{"compound": "clean TiN(100) surface", "system": "reaction [C4H7O]* + Mo(CO)6 → [C4H7O]Mo(CO)5* + CO at a full inhibitor layer of butanal (bound by butanal → C4H7O* + ½ H2; 5.6 per nm²), less one molecule per cell,, A = 1.78 nm² per cell", "method": "r2SCAN+rVV10", "remark": "an unconfirmed saddle", "net Bader charge of the reacting O atom at the TS [e]": -1.24, "net Bader charge of the reacting Mo atom at the TS [e]": 1.43, "net Bader charge of the reacting C atom at the TS [e]": 1.19}
{"compound": "bare W(110)", "system": "reaction [C8H18O3P]H* + MoCl5 → [C8H18O3P]MoCl4* + HCl at a full inhibitor layer of octylphosphonic acid (bound by OctPO3H2 → PC8H18O3* + ½ H2; 5.4 per nm²), 1.48 nm² cell", "method": "optB88-vdW//r2SCAN+rVV10", "remark": "not checked against measurements; from a constrained structure, not a true saddle", "transition-state energy relative to the separated reactants [eV]": 1.92}
{"compound": "Ru(0001) (clean surface)", "system": "(cyclopentadienyl)tris(dimethylamido)hafnium adsorbed on a full inhibitor layer of benzenethiol (bound by PhSH → C6H5S* + ½ H2; 1.9 per nm²), less one molecule per cell,, cell footprint 1.57 nm², gas pressure set to 10 Pa", "method": "transition-state theory on r2SCAN+rVV10", "remark": "not checked against measurements; the inhibitors move aside, over an unknown barrier; with estimated vibrations", "lg θeq for molecular adsorption at 250 °C, with no reactions considered": 0.0}
{"compound": "amorphous HfO2 with 6.7 OH/nm²", "system": "reaction [C5HF6O2]* + HfCl4 → Cl* + [C5HF6O2]HfCl3* at a full inhibitor layer of hexafluoroacetylacetone (enol) (bound by Hhfac + OH* → C5HO2F6* + H2O; 2.5 per nm²), less one molecule per cell,, cell footprint 1.19 nm², gas pressure set to 10 Pa", "method": "transition-state theory on ωB97M-V//r2SCAN+rVV10", "remark": "not checked against measurements; a lower path may exist; from a constrained structure, not a true saddle; in the adsorbed product the ligand only bridges to the surface; one patch of a glass that a learned potential made; the product can fall back, so it assumes a further step that takes 1 s; the reference layer relaxed to a lower form; the top may be a constrained point on the way into the layer; the top of the way in, as none of the reaction's own was located; with estimated vibrations", "log10 of the net rate per site in s⁻¹ at 150 °C, ignoring competing reactions": -9.7, "log10 of the net rate per site in s⁻¹ at 250 °C, ignoring competing reactions": -7.9, "log10 of the net rate per site in s⁻¹ at 350 °C, ignoring competing reactions": -6.7}
{"compound": "α-cristobalite SiO2(101) with 4.9 Cl per nm²", "system": "RuO4 adsorbed, 1.63 nm² cell, gas at 10 Pa", "method": "transition-state theory on r2SCAN+rVV10", "remark": "not checked against measurements", "lg θeq for molecular adsorption at 250 °C, with no reactions considered": -8.1}
{"compound": "Cu(111) (clean surface)", "system": "tricarbonyl(1,3-cyclohexadiene)ruthenium adsorbed on a full inhibitor layer of butanethiol (bound by BuSH → C4H9S* + ½ H2; 6.1 per nm²), less one molecule per cell,, A = 1.48 nm² per cell", "method": "r2SCAN+rVV10", "remark": "not checked against measurements", "non-dissociative adsorption energy (negative if bound) [eV]": -0.60}
{"compound": "bare Mo(110)", "system": "reaction [C2H5S]* + Mo(CO)6 → [C2H5S]Mo(CO)5* + CO at a full inhibitor layer of diethyl sulfide (bound by Et2S → C2H5S* + C2H5*; 2.6 per nm²), 1.54 nm² cell, gas at 10 Pa", "method": "transition-state theory on rev-vdW-DF2//r2SCAN+rVV10", "remark": "not checked against measurements; with estimated vibrations", "Arrhenius desorption energy E_des of the gaseous product, T = 250 °C [eV]": 0.89, "log10 k in s⁻¹ for the product desorption step at 250 °C": 10.4}
{"compound": "β-Si3N4(0001) with 6.0 OH and 6.0 NH per nm², carrying the product of O-H* + Mo(NtBu)2(NMe2)2 → O-Mo(NtBu)2(NMe2)* + HNMe2", "system": "H2 adsorbed, A = 1.50 nm² per cell", "method": "transition-state theory on rev-vdW-DF2//r2SCAN+rVV10", "remark": "not checked against measurements; the precursor's own reaction is doubtful; the slab has a lower form", "150 °C rate constant for desorption as the intact molecule, as log10(k/s⁻¹)": 12.6, "250 °C rate constant for desorption as the intact molecule, as log10(k/s⁻¹)": 12.6, "350 °C rate constant for desorption as the intact molecule, as log10(k/s⁻¹)": 12.6, "450 °C rate constant for desorption as the intact molecule, as log10(k/s⁻¹)": 12.6}
{"compound": "Rh(111) (clean surface)", "system": "inhibitor layer of aniline (bound by aniline → C6H6N* + ½ H2), A = 0.99 nm² per cell", "method": "rev-vdW-DF2//r2SCAN+rVV10", "remark": "r2SCAN+rVV10 missed its lab check on layers' densities and losses; its electronic state is in doubt", "saturation uptake per unit area, until sites run out or further molecules gain over 2.0 eV less than the first [molecules per nm²]": 3.0}
{"compound": "hexagonal La2O3(0001) surface with a hydroxyl density of 10.0 OH/nm²", "system": "reaction Hf(NMe2)4 → Hf(NMe2)3* + NMe2* (Hf(NMe2)4 = tetrakis(dimethylamido)hafnium), cell footprint 1.20 nm², gas pressure set to 10 Pa", "method": "transition-state theory on rev-vdW-DF2//r2SCAN+rVV10", "remark": "this method missed its lab check on sticking probabilities; a lower path may exist; includes a rearrangement of the surface; the slab has a lower form; the surface has many forms, and lower ones may exist; with estimated vibrations", "log10 of the surface reaction rate constant relative to the adsorbed state, k in s⁻¹, T = 250 °C": 2.7}